{"compound": "Ag diffusion along the Σ5 (310)[001] symmetric tilt grain boundary in fcc Au", "method": "RPBE", "remark": "the same calculation in r2SCAN missed its lab check", "Ag–V pair migration energy along [001] (Au sites) [eV]": 0.48}